Relaxed structures from a DFT study of these cases:
- C on O's site with added H near the interface of amorphous Al2O3 on amorphous In3GaZn2O8
- C on O's site near the interface of amorphous Al2O3 on amorphous In3GaZn2O8

They can include metastable forms and reference structures, such as a clean host or a free molecule. Learned potentials proposed many of the starting structures, and made any amorphous part.

A periodic cell (Al52CGa10In30O157Zn20, charge +4), relaxed in HSE06:
270
Lattice="11 0 0 0 11 0 0 0 26.1985" pbc="T T T"
O 0.303 10.051 0.225
O 7.519 9.467 0.26
In 8.232 3.52 0.409
In 2.578 3.78 0.646
O 5.529 7.183 0.61
Zn 6.878 0.216 0.789
Zn 3.565 0.36 0.772
Ga 5.739 5.305 1.03
O 9.245 5.152 1.067
In 3.483 7.488 1.106
In 9.377 9.114 1.052
O 5.986 3.213 1.151
O 1.333 7.71 1.16
O 3.865 5.24 1.425
In 0.095 6.029 1.392
Zn 0.066 2.483 1.607
O 9.202 2.283 1.738
O 3.268 9.685 1.765
O 3.304 2.068 1.931
Zn 1.331 9.704 1.941
O 1.065 4.025 2.301
O 9.498 7.51 2.387
O 5.835 0.162 2.452
O 0.878 0.842 2.549
O 8.863 10.514 2.578
Zn 8.465 5.786 2.716
In 5.344 2.166 2.781
O 6.532 5.667 2.751
O 4.006 7.276 3.19
Ga 10.342 0.155 3.437
Zn 4.099 5.168 3.391
Ga 2.336 1.576 3.47
Zn 8.899 2.783 3.545
O 0.256 9.494 3.63
In 4.283 9.525 3.573
O 0.593 6.545 3.694
O 7.171 2.031 3.928
O 9.502 4.552 4.097
Ga 10.226 7.798 4.077
In 7.271 10.767 4.098
O 4.681 3.511 4.249
O 6.143 9.012 4.218
O 3.502 0.397 4.329
In 0.673 4.482 4.339
Zn 2.37 7.139 4.286
In 6.317 6.967 4.48
O 10.057 1.519 4.595
O 1.777 2.608 4.919
O 2.658 5.302 4.858
O 8.487 7.178 4.939
O 2.984 8.723 5.245
Zn 1.21 9.507 5.353
In 6.357 2.901 5.621
O 6.773 5.032 5.641
O 8.756 10.252 5.61
O 10.79 8.207 5.88
O 6.337 0.569 5.963
In 8.856 5.15 6.004
Zn 4.324 0.565 6.061
In 3.262 3.847 6.095
O 5.283 7.143 6.333
In 9.193 1.117 6.447
Zn 1.348 1.501 6.53
O 0.127 4.888 6.484
O 4.597 2.418 6.725
O 8.205 3.036 6.715
In 8.749 8.476 6.699
O 1.474 10.631 6.846
Zn 0.337 6.763 7.062
In 3.905 8.379 7.142
Zn 5.83 5.569 7.255
O 10.765 1.695 7.601
O 9.314 6.595 7.551
O 2.194 2.942 7.726
O 4.356 10.41 7.711
O 1.775 7.899 7.949
In 6.489 10.88 7.942
O 4.18 4.82 8.097
O 7.251 8.918 8.107
In 0.227 3.594 8.171
Ga 1.039 9.657 8.297
O 8.397 0.709 8.404
In 4.064 2.69 8.785
In 7.805 2.915 8.827
O 6.873 4.967 8.858
O 10.307 9.408 8.947
O 6.012 1.776 8.954
Zn 8.651 5.783 9.178
O 9.517 4.045 9.258
O 4.316 8.128 9.314
Zn 2.384 7.438 9.779
O 1.842 10.091 9.895
In 3.929 10.21 9.883
In 9.54 0.209 10.039
In 5.009 5.39 9.961
In 6.692 8.344 10.002
O 1.195 3.834 10.316
O 6.015 10.325 10.299
O 3.397 1.337 10.448
O 0.08 1.913 10.428
O 8.632 7.305 10.434
Ga 10.283 8.187 10.418
O 4.869 3.49 10.639
O 0.662 7.015 10.704
Zn 6.271 1.242 10.832
O 8.179 1.662 10.88
C 0.324 3.078 10.894
O 3.289 6.232 11.075
O 6.106 6.679 11.147
Zn 1.708 0.563 11.229
O 9.908 9.669 11.547
Ga 3.874 2.573 11.845
In 1.581 5.364 11.933
O 10.802 3.55 11.957
Zn 7.949 6.395 12.129
O 3.65 9.607 12.059
In 4.511 7.548 12.275
In 8.9 2.694 12.479
O 5.215 1.395 12.634
O 7.891 4.522 12.609
O 2.908 3.796 12.794
O 6.166 8.706 12.769
Zn 5.298 10.402 12.898
Ga 9.868 9.017 13.289
Ga 0.873 1.205 13.448
O 9.971 1.187 13.416
O 8.618 7.647 13.452
O 0.521 8.264 13.666
In 2.338 9.322 13.659
O 0.722 5.502 13.836
O 3.337 7.42 13.909
O 5.629 3.742 14.234
Ga 5.92 1.892 14.327
Al 7.396 4.219 14.284
O 7.732 2.364 14.361
Zn 3.794 4.288 14.428
O 0.928 2.641 14.638
In 7.106 8.595 14.607
O 1.298 10.833 14.61
O 6.29 10.681 14.654
Al 0.075 4.15 14.765
Al 0.641 6.962 14.844
O 9.35 4.437 14.909
O 9.353 9.848 14.872
In 9.16 0.951 15.326
O 7.197 5.65 15.347
O 3.073 9.312 15.672
O 4.012 5.717 15.847
O 10.134 7.127 15.812
Al 3.598 7.576 15.791
Al 8.891 5.858 15.929
O 5.586 7.654 15.905
O 5.225 1.568 16.035
O 1.875 6.825 16.051
O 3.006 3.464 16.255
Al 9.751 8.838 16.322
Al 1.826 10.423 16.301
Al 6.085 0.05 16.384
Al 5.709 5.843 16.402
Al 1.239 2.567 16.491
O 0.676 4.375 16.451
Al 2.354 5.174 16.626
O 8.031 8.434 16.605
O 10.323 2.11 16.685
O 7.781 0.366 16.83
O 2.013 1.063 16.896
O 0.256 9.621 16.936
Al 4.489 2.849 17.043
O 5.649 4.183 17.244
O 5.443 9.766 17.37
Al 9.496 3.395 17.537
O 8.793 5.026 17.477
Al 6.503 8.226 17.496
O 3.791 7.666 17.829
O 7.841 2.8 17.918
O 6.586 6.376 17.959
Al 7.146 4.45 18.165
O 2.552 10.173 18.185
Al 4.044 9.316 18.348
Al 7.803 1.138 18.43
O 2.412 5.263 18.382
O 4.106 2.027 18.519
Al 2.459 1.081 18.731
O 1.328 2.641 18.657
Al 0.799 9.573 18.684
Al 2.663 6.906 18.954
O 1.274 7.934 19.142
O 6.336 0.532 19.158
O 10.087 3.441 19.208
O 6.771 8.516 19.243
O 9.283 0.838 19.348
Al 1.149 4.352 19.288
O 10.133 9.073 19.302
O 0.787 0.233 19.489
Al 10.832 1.825 19.525
O 0 5.676 19.468
Al 7.168 6.799 19.716
O 7.452 4.741 19.891
Al 10.631 7.398 19.916
Al 4.981 1.519 20.025
Al 9.375 5.012 20.004
O 8.893 6.781 19.987
O 4.463 9.319 20.131
Al 6.297 9.953 20.322
Al 9.418 10.318 20.28
O 3.254 0.842 20.427
O 3.389 6.723 20.542
O 5.883 6.376 20.878
O 5.861 2.816 20.983
O 1.868 4.27 20.952
O 7.904 10.215 21.064
O 0.452 1.918 21.219
Al 4.777 7.744 21.301
O 5.492 0.35 21.4
Al 6.079 4.623 21.362
Al 0.935 0.195 21.456
O 1.997 9.783 21.513
Al 3.721 10.425 21.503
O 0.096 7.399 21.627
O 9.796 4.625 21.663
Al 2.927 5.502 21.717
O 10.372 10.441 21.721
O 6.118 8.786 21.942
Al 1.341 3.064 22.145
Al 6.468 1.658 22.324
O 4.335 4.566 22.254
Al 1.63 8.148 22.396
Al 0.055 5.752 22.564
O 3.567 8.275 22.562
O 8.122 2.292 22.709
Al 7.496 9.576 22.664
O 7.135 4.852 22.846
O 1.832 6.304 22.825
O 2.73 2.405 23.046
Al 8.764 4.088 23.005
O 0.595 4.044 23.345
O 3.912 10.885 23.301
O 0.973 0.433 23.396
Al 10.402 10.014 23.419
Al 4.114 3.378 23.547
O 8.933 8.91 23.46
O 6.972 0.084 23.556
O 5.54 2.349 23.709
O 9.762 5.881 23.791
Al 2.597 0.839 23.889
O 0.689 8.815 23.858
O 4.96 6.465 24.061
Al 6.5 5.779 24.237
Al 4.088 7.927 24.205
Al 8.512 1.515 24.278
Al 5.355 10.816 24.341
Al 9.201 7.39 24.417
O 9.798 0.322 24.57
O 9.302 3.35 24.621
O 7.504 7.134 24.833
O 5.338 9.111 24.801
Al 0.034 3.827 24.977
O 3.992 3.388 25.324
Al 0.476 0.592 25.379
O 2.773 8.06 25.353
O 2.287 0.579 25.557
Al 5.658 2.57 25.607
O 6.572 4.639 25.591
Al 0.977 8.404 25.62
O 7.425 1.784 25.669
O 5.145 0.754 25.843
O 10.226 7.761 25.801
Al 6.495 8.223 25.807
O 0.419 2.313 25.86
O 0.992 4.92 25.98

A periodic cell (Al52Ga10In30O158Zn20), relaxed in r2SCAN:
270
Lattice="11 0 0 0 11 0 0 0 26.1985" pbc="T T T"
O 7.565 9.517 0.236
O 0.301 10.065 0.187
In 8.165 3.597 0.36
O 5.401 7.162 0.361
In 2.516 3.761 0.624
Zn 3.591 0.352 0.765
Zn 7.295 0.352 0.999
O 9.174 5.233 0.958
Ga 5.66 5.312 0.983
O 5.969 3.274 1.087
In 3.402 7.478 1.123
O 1.268 7.75 1.126
In 9.413 9.09 1.058
O 3.794 5.256 1.386
In 0.061 6.027 1.411
Zn 10.961 2.445 1.604
O 9.079 2.258 1.651
O 3.234 9.685 1.714
O 3.238 2.069 1.864
Zn 1.304 9.755 1.965
O 0.964 4.005 2.228
O 5.869 0.166 2.34
O 9.431 7.502 2.379
O 0.806 0.833 2.517
O 8.802 10.594 2.461
O 6.474 5.757 2.638
In 5.312 2.141 2.704
Zn 8.403 5.771 2.689
O 3.895 7.284 3.167
Ga 2.281 1.602 3.442
Zn 4.089 5.21 3.408
Ga 10.265 0.133 3.47
Zn 8.818 2.774 3.505
O 0.548 6.545 3.587
O 0.174 9.484 3.612
In 4.199 9.48 3.588
O 7.125 2.001 3.901
O 9.39 4.551 3.972
O 4.686 3.528 4.085
Ga 10.16 7.749 4.107
O 6.103 8.963 4.119
In 7.181 10.752 4.127
O 3.454 0.397 4.228
In 0.597 4.474 4.288
Zn 2.279 7.142 4.34
In 6.355 6.946 4.546
O 9.997 1.547 4.557
O 2.626 5.298 4.799
O 1.707 2.616 4.882
O 8.493 7.176 4.968
O 2.873 8.773 5.226
Zn 1.101 9.545 5.402
In 6.203 2.946 5.546
O 8.75 10.228 5.537
O 6.778 5.058 5.603
O 6.155 0.529 5.884
O 10.795 8.136 5.879
Zn 4.143 0.582 6.022
In 8.905 5.022 6.036
In 2.947 3.978 6.296
O 0.09 4.921 6.272
O 5.093 7.027 6.271
In 9.114 1.102 6.44
Zn 1.107 1.62 6.506
O 4.397 2.46 6.563
O 8.027 2.99 6.672
In 8.827 8.459 6.817
O 1.1 10.703 6.909
Zn 0.324 6.633 7.092
Zn 5.803 5.536 7.246
In 3.814 8.354 7.151
O 10.535 2.127 7.434
O 9.274 6.463 7.619
O 4.174 10.442 7.699
O 2.04 2.806 7.842
O 1.726 7.838 7.907
O 7.044 8.827 7.889
In 6.348 10.824 7.851
O 4.084 4.736 8.019
O 8.243 0.652 8.331
Ga 0.834 9.544 8.296
In 3.95 2.49 8.659
In 7.699 2.806 8.78
O 6.785 4.811 8.818
O 10.069 9.148 8.758
O 5.82 1.616 8.973
In 0.29 2.831 9.189
Zn 8.587 5.639 9.236
O 4.298 8.186 9.28
O 9.423 3.902 9.69
Zn 2.29 7.529 9.83
In 6.581 8.197 9.817
In 4.782 5.24 9.913
In 3.698 10.214 9.938
O 1.646 9.678 9.978
O 3.106 1.199 10.193
In 8.813 0.066 10.286
Ga 10.116 8.128 10.341
O 10.584 1.216 10.392
O 8.508 7.219 10.438
O 1.666 3.652 10.593
O 0.502 6.971 10.578
O 4.58 3.352 10.728
O 6.913 10.107 10.658
O 7.788 1.936 10.836
Zn 5.863 1.812 10.979
O 5.995 6.498 10.958
O 3.127 6.184 11.111
Zn 0.774 0.024 11.315
Ga 2.993 2.612 11.402
O 10.057 9.588 11.578
In 1.202 5.378 11.724
In 9.1 3.178 11.763
O 4.123 9.376 11.876
Zn 7.813 6.626 12.232
In 4.567 7.301 12.267
O 10.674 4.166 12.495
Zn 5.97 10.166 12.493
O 2.16 0.218 12.746
O 5.422 1.059 12.669
O 7.898 4.723 12.714
O 6.402 8.149 12.835
O 10.914 0.838 13.177
O 2.848 2.852 13.2
O 9.629 1.534 13.303
Ga 10.064 9.105 13.374
In 2.733 9.418 13.494
O 8.923 7.648 13.598
Ga 1.552 1.585 13.883
O 0.986 5.721 13.944
O 0.772 8.6 13.944
O 3.468 7.474 13.973
O 5.517 3.827 14.148
Ga 5.863 1.96 14.157
Al 10.904 4.34 14.203
Al 7.279 4.237 14.262
Zn 3.653 4.092 14.446
O 7.618 2.502 14.573
O 6.485 10.402 14.598
In 7.237 8.454 14.652
O 0.821 3.027 14.806
Al 0.823 7.131 14.945
O 9.503 9.997 14.949
In 9.126 1.141 15.295
O 9.617 4.525 15.396
O 7.278 5.604 15.453
O 3.097 9.368 15.608
O 1.816 0.967 15.729
Al 3.672 7.573 15.806
O 5.24 1.499 15.926
O 4.03 5.662 15.887
O 10.306 7.245 15.926
O 5.615 7.598 15.966
Al 8.958 6.058 16.1
Al 6.206 0.016 16.206
O 1.976 6.875 16.217
O 3.021 3.401 16.349
Al 9.822 8.927 16.34
Al 5.727 5.78 16.43
Al 1.932 10.38 16.369
Al 1.218 2.571 16.51
Al 2.415 5.182 16.735
O 8.141 8.27 16.659
O 7.843 0.366 16.807
O 10.411 2.042 16.759
Al 4.569 2.761 17.021
O 0.374 9.687 16.971
O 0.746 4.339 17.098
Al 9.816 3.686 17.231
O 5.718 4.102 17.268
O 5.56 9.816 17.301
Al 6.513 8.214 17.488
O 8.902 5.234 17.699
O 8.093 2.9 17.765
O 3.832 7.849 17.852
O 6.56 6.349 18.008
O 2.69 10.533 18.015
Al 7.268 4.428 18.132
Al 7.909 1.254 18.331
Al 4.138 9.512 18.278
O 1.467 2.343 18.449
O 4.177 1.937 18.527
O 2.596 5.364 18.49
Al 0.778 9.602 18.723
Al 2.593 1.095 19.021
Al 1.076 4.439 19.006
Al 2.81 7.027 19.033
O 10.328 3.516 19.095
O 6.481 0.642 19.164
O 1.395 8.06 19.226
O 6.782 8.54 19.224
O 9.344 0.864 19.315
O 10.122 9.104 19.265
Al 10.886 1.824 19.373
O 0.044 5.822 19.43
O 0.86 0.181 19.539
Al 7.177 6.839 19.704
O 7.518 4.661 19.879
Al 9.421 5.053 19.854
Al 10.617 7.459 19.933
Al 5.102 1.504 20.045
O 8.888 6.827 20.025
O 4.48 9.636 19.997
Al 6.295 9.969 20.286
Al 9.409 10.363 20.264
O 3.311 0.947 20.621
O 3.522 6.789 20.642
O 1.832 4.245 20.792
O 5.995 6.326 20.91
O 5.91 2.822 20.982
O 7.911 10.191 21.046
O 0.451 1.926 21.123
Al 6.2 4.581 21.289
O 5.59 0.366 21.419
Al 0.92 0.223 21.478
O 1.989 9.819 21.5
O 9.82 4.66 21.557
Al 2.899 5.441 21.581
O 0.071 7.482 21.637
Al 3.755 10.363 21.552
O 10.356 10.46 21.716
Al 4.923 7.452 21.79
O 6.11 8.795 21.933
Al 1.308 3.099 22.045
O 4.322 4.566 22.203
Al 6.516 1.668 22.326
Al 1.646 8.189 22.37
Al 0.042 5.787 22.483
O 3.562 8.447 22.594
O 8.169 2.308 22.673
O 1.841 6.305 22.708
Al 7.488 9.608 22.655
O 7.173 4.851 22.814
Al 8.822 4.132 22.944
O 2.682 2.444 23.005
O 0.564 4.063 23.279
O 3.945 10.949 23.313
O 0.972 0.465 23.368
O 8.926 8.93 23.443
Al 10.395 10.028 23.415
Al 4.095 3.376 23.484
O 7.005 0.117 23.564
O 5.082 6.73 23.557
O 5.546 2.377 23.669
O 9.724 5.903 23.703
O 0.702 8.845 23.84
Al 2.6 0.883 23.872
Al 6.494 5.841 24.134
Al 4.096 8.064 24.237
Al 8.535 1.56 24.268
Al 9.178 7.4 24.384
Al 5.383 10.912 24.379
O 9.805 0.349 24.558
O 9.307 3.387 24.582
O 7.472 7.177 24.8
O 5.354 9.195 24.819
Al 0.039 3.853 24.941
O 3.949 3.446 25.253
O 2.752 8.016 25.319
Al 0.482 0.613 25.381
O 2.282 0.593 25.537
O 6.436 4.697 25.466
O 7.42 1.82 25.635
Al 5.616 2.606 25.573
Al 0.956 8.413 25.605
O 10.214 7.763 25.744
O 5.079 0.864 25.813
O 0.415 2.343 25.842
Al 6.511 8.296 25.827
O 0.968 4.979 25.92

A periodic cell (Al52CGa10HIn30O157Zn20, charge +1), relaxed in r2SCAN:
271
Lattice="11 0 0 0 11 0 0 0 26.1985" pbc="T T T"
O 0.325 10.07 0.215
O 7.533 9.473 0.262
In 8.241 3.508 0.402
O 5.539 7.167 0.634
In 2.56 3.744 0.653
Zn 6.899 0.233 0.789
Zn 3.581 0.339 0.769
O 9.236 5.169 1.015
Ga 5.735 5.277 1.047
In 3.462 7.456 1.106
In 9.39 9.104 1.094
O 5.977 3.19 1.152
O 1.31 7.735 1.161
O 3.859 5.215 1.431
In 0.096 6.027 1.419
Zn 0.05 2.412 1.626
O 9.18 2.234 1.725
O 3.275 9.675 1.744
O 3.301 2.027 1.931
Zn 1.338 9.713 1.961
O 1.05 3.963 2.282
O 5.856 0.111 2.438
O 9.466 7.482 2.427
O 0.871 0.791 2.58
O 8.885 10.502 2.611
Zn 8.478 5.711 2.719
In 5.35 2.119 2.793
O 6.541 5.627 2.756
O 3.944 7.264 3.172
Zn 4.141 5.179 3.426
Ga 10.355 0.085 3.537
Ga 2.35 1.531 3.49
Zn 8.894 2.719 3.55
O 0.601 6.508 3.63
In 4.302 9.453 3.567
O 0.281 9.435 3.666
O 7.185 1.951 3.957
O 9.467 4.499 4.028
Ga 10.23 7.732 4.132
In 7.288 10.691 4.146
O 4.725 3.51 4.217
O 6.182 8.917 4.178
O 3.529 0.341 4.306
In 0.674 4.436 4.322
Zn 2.341 7.114 4.313
O 10.079 1.5 4.641
In 6.454 6.893 4.554
O 2.686 5.277 4.847
O 1.787 2.562 4.927
O 8.577 7.13 5.037
O 2.993 8.699 5.264
Zn 1.225 9.478 5.406
In 6.337 2.874 5.625
O 8.857 10.162 5.607
O 6.893 4.981 5.654
O 10.887 8.088 5.925
O 6.323 0.442 5.979
Zn 4.305 0.484 6.066
In 8.997 5.006 6.067
In 3.158 3.852 6.199
O 0.15 4.83 6.326
O 5.245 6.979 6.287
In 9.197 1.039 6.497
Zn 1.194 1.566 6.551
O 4.547 2.356 6.626
O 8.162 2.934 6.76
In 8.921 8.402 6.858
O 1.27 10.641 6.899
Zn 0.436 6.562 7.088
In 3.918 8.246 7.155
Zn 5.918 5.484 7.271
O 10.658 1.885 7.635
O 9.413 6.426 7.68
O 4.286 10.326 7.706
O 2.182 2.752 7.813
O 1.823 7.762 7.932
O 4.206 4.715 8.011
O 7.225 8.742 8.03
In 6.468 10.733 7.976
Ga 1.007 9.493 8.279
O 8.385 0.542 8.399
In 4.053 2.54 8.715
In 7.785 2.762 8.848
O 5.936 1.653 8.915
O 6.894 4.816 8.867
O 10.251 9.192 8.852
In 0.443 2.907 9.207
Zn 8.695 5.585 9.269
O 4.429 7.971 9.251
O 9.477 3.814 9.778
In 4.889 5.306 9.926
Zn 2.356 7.482 9.865
O 1.89 9.665 9.915
In 3.972 10.124 9.902
In 6.627 8.207 9.956
In 9.42 0.106 10.142
O 6.082 10.255 10.2
O 1.871 3.776 10.42
O 8.575 7.203 10.422
Ga 10.221 8.059 10.38
O 3.197 1.17 10.492
O 0.072 1.26 10.555
O 4.778 3.355 10.62
O 0.596 6.909 10.688
O 7.987 1.642 10.809
Zn 6.031 1.414 10.891
O 3.267 6.237 11.104
O 6.1 6.488 11.115
Zn 1.536 0.163 11.243
Ga 3.205 2.841 11.433
O 9.902 9.534 11.538
In 9.053 3.024 11.877
In 1.469 5.285 11.872
O 3.901 9.404 11.934
Zn 7.905 6.483 12.173
In 4.61 7.393 12.319
O 10.92 3.741 12.49
O 7.968 4.62 12.646
O 5.319 1.224 12.666
O 6.36 8.537 12.663
Zn 5.524 10.306 12.818
O 2.811 3.82 12.911
Ga 0.558 1.959 13.147
O 9.796 1.423 13.206
Ga 9.907 9.027 13.32
C 1.817 0.459 13.364
O 8.752 7.575 13.548
In 2.457 9.313 13.482
H 2.795 0.901 13.608
O 0.59 8.415 13.769
O 0.789 5.721 13.9
O 3.411 7.443 13.952
Ga 5.888 2.069 14.181
O 5.645 3.917 14.168
Al 10.873 4.293 14.217
Al 7.483 4.263 14.316
Zn 3.798 4.388 14.408
O 7.673 2.468 14.508
O 1.079 0.082 14.559
In 7.143 8.511 14.605
O 0.788 2.913 14.739
O 6.303 10.44 14.664
O 9.34 9.935 14.846
Al 0.676 7.104 14.941
O 9.367 4.572 15.047
In 9.152 1.094 15.199
O 7.212 5.744 15.362
O 2.963 9.389 15.569
Al 3.594 7.636 15.814
O 5.208 1.583 15.89
O 4.004 5.762 15.889
O 10.181 7.269 15.901
O 5.565 7.701 15.925
Al 8.89 6.042 16.001
O 2.972 3.524 16.232
O 1.883 6.864 16.156
Al 1.768 10.547 16.186
Al 6.108 0.076 16.277
Al 9.726 8.977 16.338
Al 5.706 5.872 16.4
Al 1.156 2.626 16.465
O 8.046 8.413 16.634
O 10.334 2.07 16.709
Al 2.332 5.188 16.685
O 7.795 0.401 16.77
O 2.036 1.15 16.834
Al 4.5 2.867 16.937
O 0.257 9.758 16.897
O 0.605 4.329 16.993
O 5.693 4.184 17.199
Al 9.726 3.599 17.403
O 5.446 9.86 17.373
O 8.83 5.181 17.549
Al 6.476 8.284 17.486
O 7.994 2.897 17.831
O 3.787 7.779 17.821
O 6.545 6.424 17.968
Al 7.206 4.462 18.122
O 2.561 10.27 18.166
Al 7.88 1.234 18.331
Al 4.049 9.421 18.349
O 4.17 2.042 18.432
O 2.505 5.317 18.431
Al 0.808 9.648 18.637
Al 2.505 1.144 18.683
O 1.391 2.592 18.769
Al 2.664 6.981 18.934
Al 1.066 4.389 19.086
O 1.285 8.026 19.131
O 6.428 0.625 19.151
O 10.166 3.519 19.181
O 6.77 8.575 19.235
O 10.11 9.123 19.228
O 9.294 0.901 19.351
O 10.998 5.782 19.43
O 0.765 0.229 19.534
Al 10.851 1.87 19.521
Al 7.161 6.843 19.692
O 7.448 4.779 19.87
Al 9.388 5.074 19.948
Al 10.623 7.471 19.891
Al 5.036 1.581 19.956
O 8.877 6.848 20.02
O 4.481 9.392 20.132
Al 9.438 10.37 20.248
Al 6.335 10.029 20.286
O 3.309 0.913 20.38
O 3.381 6.812 20.533
O 1.796 4.332 20.887
O 5.882 6.433 20.874
O 5.867 2.873 20.956
O 7.931 10.236 21.06
O 0.405 1.923 21.258
Al 6.086 4.676 21.322
Al 4.774 7.804 21.295
Al 0.918 0.21 21.448
O 5.523 0.406 21.376
O 2.045 9.847 21.539
Al 3.753 10.527 21.473
O 9.79 4.668 21.626
Al 2.895 5.525 21.633
O 0.108 7.463 21.606
O 10.378 10.417 21.72
O 6.114 8.83 21.96
Al 1.329 3.117 22.084
O 4.314 4.607 22.204
Al 6.461 1.717 22.294
Al 1.656 8.177 22.387
Al 0.06 5.784 22.519
O 3.576 8.274 22.589
O 8.127 2.306 22.682
Al 7.511 9.597 22.651
O 7.138 4.873 22.827
O 1.834 6.322 22.795
O 2.722 2.433 23.001
Al 8.775 4.105 22.971
O 0.592 4.063 23.329
O 3.938 10.93 23.289
O 0.973 0.433 23.425
Al 10.406 10.013 23.421
Al 4.097 3.427 23.515
O 8.931 8.915 23.468
O 6.985 0.1 23.563
O 5.544 2.413 23.682
O 9.776 5.907 23.771
Al 2.607 0.875 23.876
O 0.698 8.819 23.86
O 4.949 6.43 24.108
Al 6.504 5.767 24.241
Al 4.09 7.903 24.218
Al 8.496 1.503 24.251
Al 5.367 10.801 24.343
Al 9.196 7.396 24.423
O 9.79 0.326 24.564
O 9.301 3.367 24.597
O 7.502 7.123 24.848
O 5.335 9.099 24.82
Al 0.034 3.853 24.966
O 3.972 3.395 25.302
Al 0.488 0.607 25.361
O 2.766 8.047 25.354
O 2.311 0.626 25.555
Al 5.652 2.593 25.588
O 6.561 4.606 25.58
Al 0.973 8.414 25.625
O 7.423 1.785 25.652
O 5.15 0.765 25.827
O 10.217 7.774 25.808
Al 6.5 8.217 25.834
O 0.412 2.33 25.863
O 0.995 4.947 25.974
